DFT results

r²SCAN+rVV10 predicts that the reaction Si-O + CH3OH → Si-OCH3 + H-O of one molecule with one Si-O bond in Si2N2O glass (in the reaction product, for a 1.61 Å bond chosen as representative, where the Si under attack was bound to 3 O and 1 N and the departing O to 2 Si at 114° to the bond) (remark: a learned potential made the glass; the attacked bond doesn't fully break) has an atoms-in-molecules (AIM) charge on the Si undergoing attack of 3.21 e, a q_Bader(leaving O) of -1.57 e, a Bader charge q of the O from the incoming molecule of -1.39 e and a partial charge (Bader) on the transferred H of 0.69 e.

r²SCAN+rVV10 predicts that the reaction Si-N + H2S → Si-SH + H-N of one molecule with one Si-N bond in amorphous SiOCN (hydrogen content 11 at.%, cell composition Si40O40N18C10H14) (at one 1.81 Å bond picked as typical, with the attacked Si bonded to 2 O and 2 N, and the leaving N to 3 Si at angles of 106° and 127° to the bond, before the molecule comes) (remark: the glass is a bond-switching model) has an atoms-in-molecules (AIM) charge on the Si undergoing attack of 3.16 e and a q_Bader(leaving N) of -2.30 e.